formula	symmetry	case	theory	calculated band gap [eV]
In2Ga3As2Sb3	R3m, no. 160	-1% isotropic strain within the (10-10) plane	hybrid DFT (HSE06)	0.00